At the HSE06+D3(BJ) level, In8Te3Se4S [#6] shows a computed largest gap near EF of 1.083 eV and a computed E_LUMO − E_HOMO of 1.083 eV.
At the HSE06 hybrid DFT level, a (010)-oriented surface of Al2Ga3As4Sb [#8] (film thickness 6.1 Å) shows an electron affinity (EA) of 4.70 eV.
According to optB86b-vdW, the (001) surface of IrSnSe [P21/c] (8.9 Å film) (remark: doubtful: it includes the strain energy of another functional's geometry) has a surface energy of 1.21 J/m2.
At the WC level, Vac_{In}^0 (site 1 of 5) in In2PAs [#25] (pure-element reservoirs, 32-atom supercell) (remark: doubtful: it includes the strain energy of another functional's geometry) shows an E_f of 3.05 eV.
At the DFT (PBEsol) level, the (001) surface of Ga4SiO8 [C2/m] (22.6 Å film) shows a computed smallest direct gap of 1.250 eV.
At the optB88-vdW level, a (100)-oriented surface of Ir2HfSc [#139] (film thickness 4.4 Å) (remark: doubtful: it includes the strain energy of another functional's geometry) shows a surface energy of 1.92 J/m2.
At the r2SCAN meta-GGA level, Pt2Se3Te [#156] shows a density of electronic states g(E) within roughly 0.4 eV on either side of the Fermi level of 0.282 states/eV per atom.
According to DFT (PBEsol), a (10-10)-oriented surface of FeMn [#164] (film thickness 6.3 Å) (remark: doubtful) has a net magnetic moment μ of 0.24 μB per atom.